Calculated properties

Calculations on holes in Ag2 Mg1 Sn1 Te4 [I$\bar{4}$2m, tetragonal] with HSE06+SOC yield a highest power factor over relaxation time (with a coefficient of at least 100 microvolt per K, 600 K) of 18 ×10¹⁰ W/(m K² s). Calculations on electrons in La4N2Se3 [C2/c] with HSE06+SOC yield a highest power factor over relaxation time (300 K) of 8.4 ×10¹⁰ W/(m K² s), a highest power factor over relaxation time (600 K) of 16 ×10¹⁰ W/(m K² s) and a highest power factor over relaxation time (900 K) of 22 ×10¹⁰ W/(m K² s). With HSE06+SOC, we obtain for holes in chalcopyrite magnesium silicon diphosphide a highest power factor over relaxation time (300 K) of 29 ×10¹⁰ W/(m K² s), a highest power factor over relaxation time (600 K) of 55 ×10¹⁰ W/(m K² s) and a highest power factor over relaxation time (900 K) of 67 ×10¹⁰ W/(m K² s). With r2SCAN+SOC, we obtain for holes in Mg1 Sn1 Tm1 [I4/mmm, tetragonal] (remark: The undoped crystal's own electrons and holes change the coefficient by 10 μV/K or more up to 10²⁰ per cm³ at 300 K, up to 10²¹ at 600 K and up to 10²¹ at 900 K, and the second set's often at heavier doping and lower temperature too. Those values hang on the overlap, and on giving electrons and holes the same relaxation time. r2SCAN can close a real gap. In the DFT code and without spin-orbit coupling, HSE06 gives these bands no gap) a highest power factor over relaxation time (300 K) of 0.56 ×10¹⁰ W/(m K² s), a highest power factor over relaxation time (600 K) of 0.68 ×10¹⁰ W/(m K² s) and a highest power factor over relaxation time (900 K) of 0.94 ×10¹⁰ W/(m K² s).